Simulation summary

SevenNet-0+D3(BJ) (machine-learned potential) predicts that PNO$_2$F$_6$ (space group Cmmm, no. 65) has an atomic volume of 12 Å³ per atom. HSE predicts that wurtzite gallium monoarsenide (remark: doubtful: it includes the strain energy of another functional's geometry) has a total energy per atom referenced to the zinc-blende (B3) structure of 10.66 meV per atom.